rev-vdW-DF2 gives the reaction Ni(Me-amd)* + H* → Ni* + HMe-amd* on Ni/Si-terminated NiSi(010) (axes b < a < c) (HMe-amd: N,N'-dimethylacetamidine, Me-amd: N,N'-dimethylacetamidinate) (remark: the saddle is only one stage's, and another may be higher; DFT didn't follow the whole path) a Ni-N distance in the transition state (breaking bond) of 2.03 Å, a N-H distance in the transition state (forming bond) of 1.39 Å, a magnitude of the transition state's imaginary frequency (rigid slab) of 960 cm-1, a net Bader charge on the adsorbate in the transition state of -0.55 e and a zero-point correction to the forward barrier of -0.07 eV.